DFT results

Within PBE0-D3(BJ)/SMD//B3LYP-D4 with no outer waters and a literature proton hydration energy, the aqueous half-reaction [Ti(OH)(H2O)5]³⁺ + e⁻ ⇌ [Ti(OH)(H2O)5]²⁺ (remark: the same calculation in ωB97M-V/SMD missed its lab check; the method's mean absolute error on like measurements is 0.38 V) is found to have a standard-state reduction potential referenced to SHE of 1.18 V.
the aqueous half-reaction [RuO2F(OH)(H2O)] + H2O + 2 H⁺ + 2 e⁻ ⇌ [RuF(OH)3(H2O)2] was studied in r²SCAN-D4/SMD//B3LYP-D4 with no outer waters (remark: the same calculation in ωB97M-V/SMD missed its lab check; the method's mean absolute error on like measurements is 0.26 V), where its standard-state reduction potential referenced to SHE equals 0.82 V.